Simulation summary

formula  case  functional  shortest N_ads–W_surf bond distance [Å]
Mo(NtBu)2(NMe2)2 adsorbed on W(110), with half a layer of O in threefold hollows (2×1)  not dissociated, surface concentration 0.59E14 cm-2  rev-vdW-DF2  2.34